First-principles data

- Ba2La4Sb3O2 (space group #139): r2SCAN meta-GGA average DOS within approximately ±0.4 eV of the Fermi level 0.400 states/eV per atom